amorphous Ga-Zn oxide (Ga:Zn = 1:2), Zn atom (with a share of the trapped electrons; neighbours O at 1.92, 2.03 and 2.25 Å; nearest metal Ga at 2.37 Å; 2.36 Å from the defect) at interstitial H (charge -1; as a hydroxyl; nearest metals Zn at 2.3 Å, Zn at 2.4 Å, Zn at 2.4 Å, Zn at 2.7 Å and Ga at 2.9 Å) by DFT-r2SCAN (remark: not checked against measurements; a learned potential made the glass; it may ionize in a larger cell; metals trap two of the electrons, and in HSE06 such forms are almost never as stable as charge +1; includes a lasting rearrangement of the glass; without the cell's charged background, about 0.2 eV higher per unit of positive charge; with the core hole its sign may differ) → initial-state Zn 1s binding energy relative to the average for zinc in the defect-free film 0.53 eV, change in the atom's initial-state Zn 1s binding energy on introducing the defect 0.03 eV